DFT results

InBAs2 (#156)
functional: DFT (PBEsol)
ΔHf: 0.28 eV/atom

V2CO (#166), -4.5% biaxial strain in (0001), no Poisson relaxation
functional: SevenNet-l3i5 (machine-learned potential)
E_strain: 54.94 meV per atom
direction-averaged in-plane stress σip (positive for tension): -19.54 GPa

Ge2SSe3 (#5), uniaxial strain ε = -1.6% along [001]
functional: DFT (PBE)
maximum first-shell bond length around germanium: 2.400 angstrom
avg. transverse strain εT: 0.263 %

Ga4B3P7 (#8)
functional: DFT (PBE)
calculated Eg: 0.65 eV

TaAsBr (#187)
functional: DFT (LDA)
density of states within about 0.2 eV of the Fermi energy: 0.521 states/eV per atom

aluminum indium nitride Al3InN4 (#221), constrained to the Sc3InN4 lattice
functional: DFT (PBEsol)
mean distance to the closest neighbouring atom: 2.258 angstrom
mean bond length between the Al site and its 6 nearest neighbours: 2.258 angstrom

intermetallic AuAg3In3Ga (#38), -3% biaxial strain in (010), no Poisson relaxation
functional: PET-OMat-S (machine-learned potential)
E_strain: 18.22 meV per atom
direction-averaged in-plane stress σip (positive for tension): -5.205 GPa

intermetallic Be3MnAu3Hg (#146), biaxially strained by +3% in the (0001) plane
functional: DFT (PBEsol)
remark: doubtful
E_strain: 13.87 meV per atom